single Si vacancy in the near-interface region of SiO2 on (111)-oriented Si, 3.8 Å into the Si from interface 2, Si coordination 4
functional: TASK
remark: one site in one model; a metastable level in HSE06; the defect moves or rebonds away from this site; a nearby site is lower; a lower state of another sort isn't counted; the same calculation in HSE06 missed its lab check
thermodynamic transition level ε(+2/+1) relative to the Si valence band maximum: 0.59 eV